Computed values

Task: estimate the r2SCAN+rVV10 result for H2 adsorbed on a full inhibitor layer of CF3COOH (bound by CF3COOH → C2O2F3* + ½ H2; 6.1 per nm²) on clean Cu(111) surface (A = 1.48 nm² per cell).
Answer: change in the cell's dipole moment on adsorption (positive if its positive end points outward) 0.05 e Å, change in work function on adsorption -0.06 eV, zero-point correction to the adsorption energy 0.16 eV and harmonic entropy of adsorption (250 °C, 1 bar) -121 J/(mol K)

Task: estimate the optB88-vdW//r2SCAN+rVV10 result for tetrakis(dimethylamido)hafnium adsorbed on a full inhibitor layer of aniline (bound by aniline → C6H6N* + ½ H2; 2.7 per nm²), less one molecule per cell, on clean W(110) surface (A = 1.48 nm² per cell) (remark: not checked against measurements).
Answer: molecular adsorption energy (negative if bound) -1.17 eV

Task: estimate the transition-state theory on r2SCAN+rVV10 result for the reaction RuCpEt(CO)2 → Ru(C5H5)Et(CO)* + CO* (RuCpEt(CO)2 = dicarbonyl(cyclopentadienyl)(ethyl)ruthenium) at a full inhibitor layer of acetylacetone (enol) (bound by Hacac → C5H7O2* + ½ H2; 3.4 per nm²) on bare TiN(100) slab (1.78 nm² surface unit cell, gas-phase pressure of 10 Pa) (remark: not checked against measurements; from a constrained structure, not a true saddle; its electronic state is in doubt; the final products' energy is unknown; with estimated vibrations).
Answer: log10 of the net rate per site in s⁻¹, ignoring competing reactions (150 °C) -43.5, log10 of the net rate per site in s⁻¹, ignoring competing reactions (250 °C) -35.6 and log10 of the net rate per site in s⁻¹, ignoring competing reactions (350 °C) -30.2

Q: What does transition-state theory on HSE06-D3(BJ)//r2SCAN+rVV10 give for tricarbonyl(trimethylenemethane)ruthenium adsorbed on aminated monoclinic HfO2(001), with 3.8 bridging NH2 and 3.8 bridging OH per nm² (1.06 nm² cell) (remark: not checked against measurements; a lower, reacted state exists; the slab has a lower form)?
A: The Arrhenius activation energy of molecular desorption (250 °C) is 0.63 eV, the log10 of the rate constant of molecular desorption in s⁻¹ (150 °C) is 9.8, the log10 of the rate constant of molecular desorption in s⁻¹ (250 °C) is 11.2, the log10 of the rate constant of molecular desorption in s⁻¹ (350 °C) is 12.2 and the log10 of the rate constant of molecular desorption in s⁻¹ (450 °C) is 12.9.

Task: estimate the transition-state theory on r2SCAN+rVV10 result for bis(ethylcyclopentadienyl)ruthenium adsorbed on a full inhibitor layer of (dimethylamino)dimethyl(octyl)silane (bound by SiMe2(nOct)(NMe2) + H* → SiC10H23* + C2H7N; 2.8 per nm²), less one molecule per cell, on non-crystalline SiO2 with 4.1 surface OH groups per square nanometer (A = 1.45 nm² per cell) (remark: not checked against measurements; a better pose may have been missed; one patch of a glass that a learned potential made; the reference layer relaxed to a lower form; the slab has a lower form; with estimated vibrations).
Answer: Arrhenius activation energy of molecular desorption (250 °C) 0.72 eV, log10 of the prefactor of molecular desorption in s⁻¹ (250 °C) 18.2, log10 of the rate constant of molecular desorption in s⁻¹ (150 °C) 9.6, log10 of the rate constant of molecular desorption in s⁻¹ (250 °C) 11.3 and log10 of the rate constant of molecular desorption in s⁻¹ (350 °C) 12.4

Task: estimate the transition-state theory on rev-vdW-DF2//r2SCAN+rVV10 result for the reaction Ru(tmm)(CO)3 → C7H5O3Ru* + H* (by C-H scission, on the surface's metal atoms; Ru(tmm)(CO)3 = tricarbonyl(trimethylenemethane)ruthenium) at a full inhibitor layer of aniline (bound by aniline → C6H6N* + ½ H2; 4.0 per nm²) on Ru(0001) with O adatoms occupying 25% of the hcp hollow sites in a (2×2) array (1.76 nm² surface unit cell, gas-phase pressure of 10 Pa) (remark: not checked against measurements; an unconfirmed saddle; assumes that the H is carried off; includes a rearrangement of the surface; the inhibitors move aside, over an unknown barrier; with estimated vibrations).
Answer: log10 of the net rate per site in s⁻¹, ignoring competing reactions (150 °C) -20.7, log10 of the net rate per site in s⁻¹, ignoring competing reactions (250 °C) -17.3 and log10 of the net rate per site in s⁻¹, ignoring competing reactions (350 °C) -14.9